- H_i in a-In-Ge-O (In:Ge = 5:1), site-averaged, Fermi level at the conduction band minimum (n-type limit), ½H₂ reference: HSE06 (relaxed in HSE06) (remark: a learned potential made the glass; not checked against measurements; some of its traps are shallow in r2SCAN, and may ionise in a larger cell) defect formation energy, q = -1 0.71 eV
- CHCCCHCO adsorbed on Rh(100): RPBE//rev-vdW-DF2 (remark: the same calculation in rev-vdW-DF2 missed its lab check) reaction energy to form it from the gases CH₄, H₂O and H₂ 7.42 eV